Simulation summary

When Mn2Al13 in P-1 is calculated with r2SCAN, the net magnetization is 0.0 μ_B/atom. When monoclinic RhLa2CaO6 in P2_1/c, No. 14 is calculated with r2SCAN, the CBM effective mass is 19.00 m_e. We ran r2SCAN on tetragonal Ag3BaSi in P4/nmm, No. 129 and found that its spectral position of the reflectivity minimum is 390 nm and its dip reflectance is 42 %. When SrHfWO6 in P-31c is calculated with r2SCAN shifted to the HSE06 gap, the ordinary-ray index of refraction at a wavelength of 589 nm is 2.06 and the n (E ∥ c, λ = 589 nm) is 1.95. When AgCu3Mn4O12 in Im-3 is calculated with r2SCAN+U, the interband part of Im ε(ω) at a photon energy of 0.5 eV is 1.1, the interband part of Im ε(ω) at a photon energy of 0.75 eV is 3.0, the interband part of Im ε(ω) at a photon energy of 1 eV is 3.9, the interband part of Im ε(ω) at a photon energy of 1.25 eV is 3.5, the interband part of Im ε(ω) at a photon energy of 1.5 eV is 5.9 and the interband part of Im ε(ω) at a photon energy of 2 eV is 4.5. We ran HSE06 on monoclinic PuAgBr4 in C2/m, No. 12 and found that its computed minimum direct band gap is 2.82 eV. We ran r2SCAN on tetragonal PdRhTi2 in P4/mmm, No. 123 and found that its colour parameter L* is 76, its CIELAB red-green coordinate a* is 3, its colour coordinate b* is 2 and its C*ab is 4. When cubic Sn4Co4Sr3 in I-43m, No. 217 is calculated with r2SCAN, the volume-normalised absorption cross-section of a small spherical particle in water over 400–700 nm is 18 μm²/μm³ and the volume-normalised absorption cross-section of a small spherical particle in water over 700–1350 nm is 5.3 μm²/μm³. When tetragonal ordered TaW0.5Mo0.5 in P4/mmm, No. 123 is calculated with r2SCAN (remark: metallic, and in good metals electrons carry most of the heat), the electronic thermal conductivity LσT at 300 K (Wiedemann–Franz) is 120 W/(m·K), the Pugh ratio (K/G) is 3.26, the longitudinal wave velocity is 4.69 km/s, the S-wave velocity VS is 2.19 km/s, the mean sound velocity vm is 2.47 km/s, the θD is 287 K and the minimum lattice thermal conductivity is 0.77 W/(m·K). We ran r2SCAN on orthorhombic SnY4CSb in Cmcm, No. 63 and found that its Sb quadrupolar coupling constant CQ (absolute value) is 107 MHz and its maximum antimony nuclear quadrupole resonance (NQR) frequency is 32.1 MHz. When orthorhombic Cu2Ni in Pnma, No. 62 is calculated with r2SCAN, the interband part of Im ε(ω) at a photon energy of 0.5 eV is 101, the interband part of Im ε(ω) at a photon energy of 0.75 eV is 70, the interband part of Im ε(ω) at a photon energy of 1 eV is 41, the interband part of Im ε(ω) at a photon energy of 1.25 eV is 32, the interband part of Im ε(ω) at a photon energy of 1.5 eV is 25 and the interband part of Im ε(ω) at a photon energy of 2 eV is 18. We ran r2SCAN on the Mössbauer signal from 193Ir nuclei in orthorhombic Al3Au2IrZrHf2 in Amm2, No. 38 and found that its Ir isomer shift relative to Ir metal is 1.38 mm/s.